| crystal | space group | case | functional | remark | result |
|---|---|---|---|---|---|
| LuNi<sub>x</sub>Cr<sub>1−x</sub>O<sub>3</sub> (x = 0.25) | Pnma | statistically disordered mixed crystal | r2SCAN+U | - | average nearest-neighbor distance d(Ni–O) 2.02 angstrom; average nearest-neighbor distance d(Cr–O) 1.97 angstrom |
| Sr2ZnBiP | P21/m | P vacancy, in the growth that favours it most | r2SCAN+rVV10 with HSE06 band edges | further charges may be stable | energy of formation for net charge +2 with the electron chemical potential at the VBM 1.45 eV; energy of formation for net charge +1 with the electron chemical potential at the VBM 0.90 eV; energy of formation for net charge 0 with the electron chemical potential at the VBM 1.72 eV |